Relaxed structures from a DFT study of the aqueous cleavage of the Si-O bond of Si(CH3)2(OH)-OH (a cluster model of a low-k organosilicate) by water (helped by H3PO4); 3 further explicit waters

They can include metastable forms and fragments. Learned potentials proposed many of the starting structures.

The reactants' complex (2 C, 19 H, 10 O, 1 P and 1 Si atoms, singlet), relaxed in B3LYP-D4 in a continuum of water:
33
pbc="F F F"
C -2.83 1.407 0.488
Si -2.07 -0.135 -0.207
C -3.255 -1.24 -1.098
O -0.831 0.293 -1.246
O -1.392 -1.057 1.007
O 1.651 2.211 1.083
O 1.251 -0.473 1.329
P 1.994 -1.247 0.281
O 1.462 -0.91 -1.161
O 3.534 -1.002 0.255
O 1.922 -2.798 0.476
O -0.524 -3.621 0.592
O 0.058 2.786 -1.064
O 4.155 1.496 0.227
H -3.653 1.152 1.175
H -3.238 2.044 -0.314
H -2.084 1.994 1.049
H -4.021 -1.628 -0.407
H -2.728 -2.099 -1.544
H -3.768 -0.692 -1.905
H -0.527 1.249 -1.23
H -0.488 -0.779 1.296
H 1.426 1.266 1.277
H 1.532 2.694 1.915
H 0.969 -3.172 0.506
H 0.548 -0.464 -1.205
H 3.815 -0.015 0.213
H -0.835 -3.959 -0.263
H -0.981 -2.75 0.712
H 0.662 2.673 -0.289
H 0.633 3.039 -1.803
H 4.306 1.834 -0.67
H 3.304 1.904 0.524

The products' complex (2 C, 19 H, 10 O, 1 P and 1 Si atoms, singlet), relaxed in B3LYP-D4 in a continuum of water:
33
pbc="F F F"
C 2.339 -1.962 -0.726
Si 1.791 -0.586 0.386
C 2.977 -0.193 1.753
O 1.586 0.747 -0.609
O 0.095 2.734 0.426
O -0.122 0.653 -2.552
O -1.985 1.523 -1.074
P -2.681 0.467 -0.24
O -2.012 -0.885 -0.199
O -2.947 1.004 1.228
O -4.16 0.355 -0.835
O -1.084 -1.723 -2.596
O 0.343 -0.923 1.13
O -0.701 1.105 2.613
H 2.484 -2.89 -0.15
H 1.593 -2.157 -1.512
H 3.294 -1.708 -1.214
H 3.97 0.059 1.346
H 3.093 -1.054 2.431
H 2.62 0.665 2.346
H -4.698 -0.351 -0.438
H -0.679 2.457 -0.112
H -0.401 -0.327 -2.681
H 0.642 0.646 -1.878
H -0.911 1.057 -2.005
H 1.151 1.543 -0.188
H -2.128 1.05 1.813
H -0.456 -2.457 -2.504
H -1.462 -1.572 -1.69
H -0.114 2.386 1.317
H -0.487 -0.982 0.587
H -0.243 0.305 2.251
H -0.707 1.014 3.578

An intermediate (2 C, 19 H, 10 O, 1 P and 1 Si atoms, singlet), relaxed in B3LYP-D4 in a continuum of water:
33
pbc="F F F"
C -1.231 1.639 0.663
Si 0.202 1.488 -0.517
C 0.747 2.79 -1.728
O 1.016 0.049 -0.6
O -1.122 0.851 -1.94
O 0.455 -2.344 -1.762
O 1.11 -1.393 1.59
P 0.087 -2.5 1.781
O -1.385 -1.911 1.53
O 0.302 -3.589 0.625
O 0.078 -3.196 3.098
O 1.496 0.797 3.023
O -2.017 -1.501 -1.09
O 1.374 2.222 0.877
H -0.933 1.348 1.68
H -2.093 1.029 0.365
H -1.554 2.693 0.701
H 1.683 3.283 -1.428
H 0.891 2.36 -2.731
H -0.034 3.564 -1.808
H 1.092 -0.476 0.253
H -1.573 -0.003 -1.677
H 0.757 -1.429 -1.536
H 0.948 -2.626 -2.547
H -1.286 -2.016 -1.506
H -1.618 -1.711 0.584
H 0.425 -3.197 -0.283
H 0.751 0.966 3.62
H 1.308 -0.088 2.6
H -0.74 0.692 -2.819
H -2.847 -1.9 -1.392
H 2.29 2.404 0.61
H 1.423 1.706 1.761

The products' complex (2 C, 19 H, 10 O, 1 P and 1 Si atoms, singlet), relaxed in B3LYP-D4 in a continuum of water:
33
pbc="F F F"
C 2.449 -1.733 -0.116
Si 2.262 -0.037 0.604
C 3.686 0.566 1.62
O 2.046 0.961 -0.731
O -3.852 -1.564 -2.007
O -0.077 0.48 -2.352
O -1.844 1.417 -0.7
P -2.392 0.452 0.414
O -1.472 -0.706 0.651
O -2.644 1.35 1.667
O -3.847 0.026 0.026
O -1.172 -2.055 -1.78
O 0.923 0.043 1.58
O -0.413 2.126 2.719
H 2.574 -2.48 0.684
H 1.558 -2.006 -0.704
H 3.328 -1.784 -0.778
H 3.502 1.592 1.98
H 4.615 0.57 1.028
H 3.838 -0.082 2.498
H -3.899 -0.588 -0.793
H -2.885 -1.79 -2.055
H -0.005 0.96 -3.191
H 0.766 0.65 -1.858
H -1.177 1.034 -1.365
H 2.055 1.919 -0.583
H -1.79 1.682 2.126
H -0.735 -1.287 -2.202
H -1.216 -1.766 -0.842
H -4.05 -1.1 -2.836
H 0.066 -0.316 1.225
H 0.197 1.422 2.382
H -0.394 2.045 3.686
